Simulation summary

DFT (PBEsol) predicts that TmZnSn (space group P63/mmc, #194) (on the lattice of TmZnAl) has a mean nearest-neighbor separation of 2.759 Å and a mean bond length between the Sn site and its 3 nearest neighbours of 2.589 Å.
hybrid DFT (HSE06) gives α-tellurium(IV) oxide (remark: doubtful: two programs disagree under PBEsol) a mean nearest-neighbor separation of 1.870 Å.
DFT (PBEsol) gives manganese monosulfide (MnS) (space group P42/mnm, #136) (on the lattice of CdS) a mean nearest-neighbor separation of 2.522 Å and a mean bond length between the Mn site and its 4 nearest neighbours of 2.530 Å.
DFT (PBEsol) predicts that cubic perovskite strontium ferrate(IV) (space group Pm-3m, #221) (spins up-up-down) has a mean nearest-neighbor separation of 2.055 Å.